At the r²SCAN+D3(BJ)-ATM+SOC level, WSe6ICl6 (space group P-1) shows a density of electronic states g(E) within roughly 0.4 eV on either side of the Fermi level of 0.443 states/eV per atom.
According to r2SCAN meta-GGA, a neutral Bi antisite on the Fe site (Bi_Fe) in iron bismuth oxide (FeBiO4) (space group I41md) (supercell of 36 atoms) (remark: doubtful: the cells may be in different spin or electronic states, so their differences needn't come from the stated change) has a density of electronic states g(E) within roughly 0.4 eV on either side of the Fermi level of 0.182 states/eV per atom, a spin polarisation in the vicinity of the Fermi level of -9.57 %, a total magnetic moment per cell of 15.86 μB and a largest on-site spin moment of 3.818 μB.